| Crystal | Symmetry | Case | Method | Remark | Result | experimental value |
|---|---|---|---|---|---|---|
| GaAl$_{2}$ScO$_{6}$ | No. 146 | - | GGA-PBE | - | ρ 4.452 g/cm³; average nearest-neighbor distance ⟨d$_{NN}$⟩ 1.928 Å; a-axis length 5.032 Å; c 13.50 Å; mean Al–neighbor distance (6 nearest neighbors) 1.955 Å; mean Sc–neighbor distance (6 nearest neighbors) 2.120 Å | - |
| AlGa | No. 6 | Zn$_{Al}$ (next to 8 Al and 4 Ga), 1 in 16 | r²SCAN | doubtful | ΔE$_{sub}$ 0.14 eV | - |
| orthorhombic PtSi(010) surface | - | 5.4 Å film | optB88-vdW | doubtful | DOS at E$_{F}$ 0.368 states/eV per atom | - |
| Mo$_{2}$S$_{3}$Se | No. 11 | freestanding sheet, 1 layer | r2SCAN+D3(BJ) | - | m$_{e}$* 0.46 m₀ | - |
| SnIr$_{3}$O$_{8}$ | No. 10 | - | r²SCAN | - | DOS within ~0.4 eV of E$_{F}$ 0.405 states/eV per atom | - |
| HfSiC$_{2}$ | No. 36 | Sb$_{Si}$, under +1.5% of biaxial strain in the (10-10) plane (on the ordered crystal's own axes), 1 in 8 | GGA-PBEsol | - | a-axis length 3.396 Å; b lattice parameter 5.796 Å; c 10.87 Å; avg. dopant–NN distance (4 neighbors) 2.161 Å; change in average atomic volume 1.243 % | - |
| B3 BeSe | - | - | PBE0@PBE | - | calculated E$_{g}$ 4.11 eV | band gap = 4.2 eV |
| alpha-SnS(010) surface | - | 8.0 Å film | PET-OMAD-S (machine-learned potential) | - | surface energy per unit area 0.40 J m⁻² | - |
| SnBiSbSe4 | R3m | sheet, 2 layers | r2SCAN+rVV10 | doubtful | IP 5.48 eV | - |
| BiNa | No. 123 | - | r²SCAN | - | DOS within ~0.4 eV of E$_{F}$ 0.357 states/eV per atom | - |
| rhombohedral WS$_{2}$ | - | - | PBE+D3(BJ) | - | a-axis length 3.157 Å; c 18.11 Å; ρ 7.904 g/cm³; average nearest-neighbor distance ⟨d$_{NN}$⟩ 2.407 Å; average layer-to-layer distance 6.035 Å | a = 3.16, c = 18.45 Å (3R), density = 7.73 g/cm³ (3R) |
| WZrC$_{2}$ | No. 187 | - | AM05 | doubtful: it includes the strain energy of another functional's geometry | E$_{f}$ -0.17 eV atom⁻¹ | - |